Computed values

* MgCd2S3, film with its surfaces parallel to the (10-10) planes, approximately 10 Å thick, {211} in cubic notation, with mercury replacing the outermost cadmium: WC theoretical smallest valence-to-conduction band gap at the same k-point 0.536 eV
* (100)-oriented Sc5Ga2N7 surface (C2/m), 9.8 Å slab: r2SCAN+SOC theoretical smallest valence-to-conduction band gap at the same k-point 1.358 eV
* (001)-oriented Na2TiO3 surface (C2/c), 7.5 Å slab: HSE12s theoretical smallest valence-to-conduction band gap at the same k-point 5.062 eV
* LiSeAsS (Cm): HSE06 theoretical smallest valence-to-conduction band gap at the same k-point 0.798 eV
* Pb4SnSeTe4 (I4mm): vdW-DF3-opt1 theoretical smallest valence-to-conduction band gap at the same k-point 0.323 eV
* ordered W0.5Mo0.5O3 (Pm): HSE06@PBE theoretical smallest valence-to-conduction band gap at the same k-point 4.049 eV
* Ba2Ag2AsSb (P-6m2), (11-20) surface, 7.0 Å film: SG4 (remark: doubtful: the gap is so narrow that the bands may be crossed or inverted) theoretical smallest valence-to-conduction band gap at the same k-point 0.034 eV
* HgBi2 (P-3m1), (11-20) surface, 9.0 Å film: LDA theoretical smallest valence-to-conduction band gap at the same k-point 0.598 eV
* MgI2 (P3m1), sheet, 2 layers: r2SCAN+D3(BJ) theoretical smallest valence-to-conduction band gap at the same k-point 4.624 eV
* (100)-oriented BaAgSF surface (P4/nmm), 4.2 Å slab: HISS theoretical smallest valence-to-conduction band gap at the same k-point 2.577 eV
* (010)-oriented Ba3Sc2Bi4 surface (C2/m), 4.9 Å slab: HISS theoretical smallest valence-to-conduction band gap at the same k-point 1.380 eV
* (11-20)-oriented KLaSSe surface (R3m), 10.8 Å slab: HSE06 theoretical smallest valence-to-conduction band gap at the same k-point 2.823 eV
* Cs2TlAs (P21/m), (010) surface, 9.9 Å film: WC theoretical smallest valence-to-conduction band gap at the same k-point 0.601 eV
* MgLa2SnO6 (R-3): HSE12 theoretical smallest valence-to-conduction band gap at the same k-point 6.670 eV
* RbLi2AcBi2 (P-3m1), (11-20) surface, 4.9 Å film: HSE06 theoretical smallest valence-to-conduction band gap at the same k-point 1.150 eV
* CuSe2Cl (P21/c), sheet, 1 layer: PBEsol+D3 theoretical smallest valence-to-conduction band gap at the same k-point 1.092 eV [expt.: bulk CuSe2Cl (P21/c): optical gap = 1.6 eV (single crystal, 298 K, spectral reflectance)]